Calculated properties

CsTlIrF6 [P312] / HSE06 / calculated band gap E_g 1.9 eV
Sc5Ga3 [P63/mcm] / r2SCAN / Im ε_inter at ħω = 3 eV 8.6 / Im ε_inter at ħω = 5 eV 10
AuGeTe2 [Pmm2] / r²SCAN+rVV10 (remark: metallic, and in good metals electrons carry most of the heat) / B/G 2.17 / longitudinal speed of sound 3.50 km s⁻¹ / v_t 1.87 km s⁻¹ / average acoustic velocity 2.09 km s⁻¹ / Debye temperature θ_D 214 K / minimum lattice thermal conductivity κ_min 0.48 W/m-K
NbNi6Te2 [I4mm] / r2SCAN / ⟨V_Bader⟩(Nb) 12.4 Å^3 / ⟨V_Bader⟩(Ni) 12.0 Å^3 / ⟨V_Bader⟩(Te) 24.5 Å^3